Computed values

Within r2SCAN, tetragonal intermetallic SrCu2Al9(112) (space group I4_1/amd, tetragonal) is found to have a surface energy of 0.84 J/m².
Within r²SCAN+rVV10, the (101) surface of AuPS4 (space group P-1) is found to have a surface energy of 0.12 J/m².
Within HSE06, tetragonal spinel Zn2GeO4 is found to have an energy of formation of -1.65 eV per atom.
Within r2SCAN, orthorhombic V3Mo2B6 (vanadium molybdenum boride) (space group Cmmm, orthorhombic) is found to have a bulk modulus of 305 GPa.
Within HSE06, cubic MgRh2S4 (magnesium rhodium sulfide) (space group Fd-3m, cubic) is found to have a calculated band gap of 2.17 eV.
Within the study of adsorption in HSE06 (starting from r²SCAN+rVV10's structures), cubic Cd4TeSe3(210) (space group P-43m, cubic) is found to have an adsorption energy of CO by HSE06 of -0.19 eV.
triclinic Sr16Mn7ZrMo8O48 (space group P-1, triclinic) was studied in r²SCAN+U, where its shear modulus equals 63 GPa and its Young's modulus equals 165 GPa.
Within HSE06, as a correction to r²SCAN+rVV10, the (11-20) facet of rhombohedral MgZrO3 (magnesium zirconium oxide) (space group R-3, rhombohedral) is found to have an ionisation energy by HSE06 of 8.39 eV and an electron affinity by HSE06 of 2.17 eV.
η2-CuAl (space group C2/m) was studied in r2SCAN, where its spin polarisation of the current, negative for the minority spin equals 0.00 %, its lowest plasma frequency of any direction equals 5.78 eV, its highest plasma frequency of any direction equals 7.15 eV, its resistivity times mean free path equals 12.4 10⁻¹⁶ Ω m², its resistivity times mean free path, along the best axis equals 11.0 10⁻¹⁶ Ω m² and its resistivity times mean free path, along the worst axis equals 16.2 10⁻¹⁶ Ω m².
tetragonal CuGa3As2Se2 (space group P-4m2, tetragonal) was studied in r²SCANh, where its calculated band gap equals 0.93 eV.
tetragonal intermetallic Ho4In3 (space group I4/mmm, tetragonal) was studied in r²SCAN+rVV10 (remark: 4f levels left out), where its calculated band gap equals 0.00 eV.
A N_i center in monoclinic La2Ir2Si (lanthanum iridium silicide) (space group C2/c, monoclinic) was studied in r2SCAN, where its binding energy of one added N atom equals 1.60 eV, its volume that one added N atom takes up equals 7.2 Å³ and its change of the cell's net moment with one N atom added equals 0.00 μB.